Simulation summary

[DFT-r2SCAN] NbMoSe4, V_{Se}[0] (next to 2 Mo and 1 Nb) in a sheet, 36 atoms per supercell: DOS within ~0.4 eV of EF = 0.450 states/eV per atom
[DFT-HSE06] YCoSi (P4/nmm, no. 129), (100) facet, film 5.9 angstroms in thickness (remark: doubtful: it includes the strain energy of another functional's geometry): surface energy γ = 1.85 J/m2
[DFT-PBEsol] Ru2IrCo (P-6m2), Pt substituting for Co, 12.5% Pt: DOS within ~0.4 eV of EF = 1.073 states/eV per atom, spin polarization around the Fermi energy = 0.35 %
[mBEEF] Sc3NiCu2 (Cmmm, no. 65), (010) facet, film 20.2 angstroms in thickness: E_vac − EF = 3.53 eV
[PET-OMat-S (machine-learned potential)] Sc2Cu4Al5Ga (Cmmm, no. 65): average volume per atom = 15.9 Å³ per atom
[HISS+SOC] Au2Ga2Sb (P6_3/mmc, no. 194): DOS within ~0.2 eV of EF = 0.279 states/eV per atom
[MS2] monoclinic Ga2S3 (Cc, no. 9): computed largest gap near EF = 2.344 eV, computed gap between the highest occupied and lowest unoccupied levels = 2.344 eV [observed: optical gap 3.44 eV (α, monoclinic)]
[DFT-r2SCAN] Na2AgCl3 (I4/mmm, no. 139): hole eff. mass (directional harmonic avg.) = 0.743 mₑ
[optB86b-vdW] Zr2Al3 (Fdd2, no. 43), Sn_{Al} (10-fold site), sublattice concentration 1/18: DOS within ~0.4 eV of EF = 0.546 states/eV per atom
[HISS] VNbO4 (Cmm2), (010) surface, 10.0 Å film: net spin moment = 0.33 μB/atom
[OFR2] Ti2Co4Al3 (P-3m1, no. 164): DOS within ~0.4 eV of EF = 0.552 states/eV per atom, spin polarization around the Fermi energy = 25.68 %, maximum site-projected spin moment = 0.751 μ_B
[DFT-PBEsol] Ti2Ag (I4/mmm, no. 139), Cd_{Ti}, doped with 25% cadmium: DOS within ~0.4 eV of EF = 1.024 states/eV per atom